Computed values

## La on Si's site near the interface of nitrided SiO2 on the polar faces of 4H-SiC, 2.9 Å into the 4H-SiC from interface 1, the Si face, (0001), of 4H-SiC against nitrided SiO2
TASK results
remark: one site in one model
trap energy ET − EV for the 0/-1 transition, with EV of 4H-SiC: 0.77 eV